Computed values

[HSE06 hybrid DFT] Cs3 I6 La1 (#84), bromine substitutional on iodine (5-fold site), sublattice concentration 1/24: substitution energy E_sub = -0.51 eV
[r2SCAN+D3(BJ)-ATM] O4 W1 Y1 (#15), hafnium substitutional on yttrium, sublattice concentration 1/4: density of electronic states g(E) within roughly 0.4 eV on either side of the Fermi level = 0.469 states/eV per atom
[WC] Al5 Ba5 Sn1 (#187), bismuth substitutional on tin, sublattice concentration 1/4 (remark: doubtful: it includes the strain energy of another functional's geometry): substitution energy E_sub = -0.75 eV
[HSE06 hybrid DFT] Al1 Pt5 (#12): density of electronic states g(E) within roughly 0.2 eV on either side of the Fermi level = 0.592 states/eV per atom
[DFT (PBEsol)] As1 Bi1 Se1 (#62): calculated energy gap = 0.00 eV
[SCAN+rVV10] Ti2W2C3 (C2/m), (110) surface, 8.7 Å film: WF = 3.37 eV
[HISS] Br1 Co1 Te1 (#160): electron effective mass = 0.63 m₀
[r2SCAN meta-GGA] Hf1 O8 Ti2 V1 (#8), neutral missing oxygen atom (site 8 of 8), pure-element reservoirs, 36-atom supercell: ΔEf = 3.64 eV